a-InGaZnO4 (low density, 5.24 g/cc), Zn atom (neighbours O at 1.93, 1.98 and 2.08 Å; H at 1.60 Å; nearest metal Ga at 2.94 Å; 1.6 Å from the defect) at interstitial H (charge -1; as H on metal; nearest metals Zn at 1.6 Å, Zn at 1.7 Å, Ga at 2.7 Å, Zn at 3.1 Å and In at 3.1 Å) by r²SCAN (remark: not checked against measurements; a learned potential made the glass; usually not the lowest form at this charge; without the cell's charged background, about 0.2 eV higher per unit of positive charge; with the core hole its sign may differ) => initial-state chemical shift of the Zn 1s binding energy from its mean in the defect-free film -0.09 eV, initial-state Zn 1s core-level binding energy shift relative to the same atom in the defect-free structure -0.36 eV
amorphous 2:1:3 indium-gallium-zinc oxide, Zn atom (bonded to 5 O; 3.57 Å from the defect) at an O vacancy holding one H (charge -1; as H on metal; the missing O was bonded to 2 In and 2 Zn; nearest metals Zn at 1.9 Å, In at 1.9 Å, Zn at 2.3 Å, In at 2.6 Å and Zn at 3.7 Å) by r²SCAN (remark: not checked against measurements; a learned potential made the glass; it may ionize in a larger cell; metals trap two of the electrons, and in HSE06 such forms are almost never as stable as charge +1; without the cell's charged background, about 0.2 eV higher per unit of positive charge; with the core hole its sign may differ) => initial-state chemical shift of the Zn 1s binding energy from its mean in the defect-free film -0.44 eV, initial-state Zn 1s core-level binding energy shift relative to the same atom in the defect-free structure -0.11 eV
amorphous In-Zn-O with In:Zn = 1:3, Zn atom (bonded to 4 O; 3.44 Å from the defect) at an O vacancy (charge +2; the missing O was bonded to 2 In and 2 Zn; nearest metals In at 2.1 Å, Zn at 2.6 Å, Zn at 2.6 Å, In at 2.7 Å and Zn at 3.2 Å) by r²SCAN (remark: not checked against measurements; a learned potential made the glass; includes a lasting rearrangement of the glass; without the cell's charged background, about 0.2 eV higher per unit of positive charge; with the core hole its sign may differ) => initial-state chemical shift of the Zn 1s binding energy from its mean in the defect-free film 0.16 eV, initial-state Zn 1s core-level binding energy shift relative to the same atom in the defect-free structure 0.06 eV
amorphous In-Zn-O with In:Zn = 1:5, Zn atom (bonded to 4 O; 2.64 Å from the defect) at interstitial H (charge -1; as H on metal; nearest metals Zn at 1.6 Å, In at 2.1 Å, Zn at 2.6 Å, Zn at 3.2 Å and Zn at 3.2 Å) by r²SCAN (remark: not checked against measurements; a learned potential made the glass; usually not the lowest form at this charge; without the cell's charged background, about 0.2 eV higher per unit of positive charge; with the core hole its sign may differ) => initial-state chemical shift of the Zn 1s binding energy from its mean in the defect-free film 0.03 eV, initial-state Zn 1s core-level binding energy shift relative to the same atom in the defect-free structure -0.12 eV
amorphous 1:1:4 indium-gallium-zinc oxide, Zn atom (bonded to 4 O; to 5 O without the defect; 2.07 Å from the defect) at an O vacancy holding one H (charge -1; as H on metal; the missing O was bonded to 1 Ga and 2 Zn; nearest metals Zn at 1.6 Å, Zn at 1.7 Å, Zn at 2.1 Å, Zn at 2.2 Å and Zn at 3.3 Å) by r²SCAN (remark: not checked against measurements; a learned potential made the glass; it may ionize in a larger cell; metals trap two of the electrons, and in HSE06 such forms are almost never as stable as charge +1; includes a lasting rearrangement of the glass; without the cell's charged background, about 0.2 eV higher per unit of positive charge; with the core hole its sign may differ) => initial-state chemical shift of the Zn 1s binding energy from its mean in the defect-free film 0.28 eV, initial-state Zn 1s core-level binding energy shift relative to the same atom in the defect-free structure 0.81 eV
amorphous 1:3:6 indium-gallium-zinc oxide, Zn atom (bonded to 4 O; 3.75 Å from the defect) at an O vacancy (charge +2; the missing O was bonded to 4 Zn; nearest metals Zn at 2.2 Å, Zn at 2.3 Å, Zn at 2.5 Å, Zn at 2.6 Å and Zn at 2.7 Å) by r²SCAN (remark: not checked against measurements; a learned potential made the glass; without the cell's charged background, about 0.2 eV higher per unit of positive charge; with the core hole its sign may differ) => initial-state chemical shift of the Zn 1s binding energy from its mean in the defect-free film 0.38 eV, initial-state Zn 1s core-level binding energy shift relative to the same atom in the defect-free structure 0.37 eV
amorphous Ga-Zn-O with Ga:Zn = 1:5, Zn atom (bonded to 4 O; 3.73 Å from the defect) at an O vacancy holding one H (charge +1; as H on metal; the missing O was bonded to 2 Ga and 1 Zn; nearest metals Ga at 1.7 Å, Zn at 1.8 Å, Ga at 3.0 Å, Zn at 3.5 Å and Zn at 3.5 Å) by r²SCAN (remark: not checked against measurements; a learned potential made the glass; includes a lasting rearrangement of the glass; without the cell's charged background, about 0.2 eV higher per unit of positive charge; with the core hole its sign may differ) => initial-state chemical shift of the Zn 1s binding energy from its mean in the defect-free film 0.23 eV, initial-state Zn 1s core-level binding energy shift relative to the same atom in the defect-free structure 0.08 eV
amorphous 5:1:6 indium-gallium-zinc oxide, Zn atom (bonded to 4 O; 2.70 Å from the defect) at interstitial H (charge +1; as a hydroxyl; nearest metals Zn at 2.5 Å, In at 2.5 Å, Ga at 2.6 Å, Zn at 2.7 Å and Zn at 3.0 Å) by r²SCAN (remark: not checked against measurements; a learned potential made the glass; includes a lasting rearrangement of the glass; without the cell's charged background, about 0.2 eV higher per unit of positive charge; with the core hole its sign may differ) => initial-state chemical shift of the Zn 1s binding energy from its mean in the defect-free film 0.10 eV, initial-state Zn 1s core-level binding energy shift relative to the same atom in the defect-free structure 0.12 eV